Computed values

1. FeRu3Si2 [P4/mmm]: r²SCAN occupation n_3d per Fe atom 6.4, occupied Fe 3d band center relative to the Fermi level -3.79 eV, occupation n_4d per Ru atom 7.6, occupied Ru 4d band center relative to the Fermi level -3.04 eV, occupation n_3p per Si atom 2.6, occupied Si 3p band center relative to the Fermi level -5.07 eV
2. Ba6Sr2Au [Fm-3m]: r²SCAN occupation n_5p per Ba atom 6.0, occupied Ba 5p band center relative to the Fermi level -14.76 eV, occupation n_5d per Au atom 9.8, occupied Au 5d band center relative to the Fermi level -5.09 eV